Simulation summary

formula  space group  case  method  remark  axial hyperfine parameter b of ⁹¹Zr (defined by A∥ = a + 2b) [MHz]
monoclinic ZrO2  No. 14  Os on the Zr site, charge 0, spin 1, about C1 symmetry, nucleus: Zr with 7 O at 2.06 to 2.33 Å, 3.36 Å from the atom with the most spin  DD-PBE0 on HSE06 geometries  hardly checked against measurements for such a metal; the isotropic part lacks core polarization  -0.72